Calculated properties

With r²SCAN+U, we obtain for Mg30ZnFeO32 (space group P4/mmm, tetragonal) a magnetic moment of 0.1 μB/atom.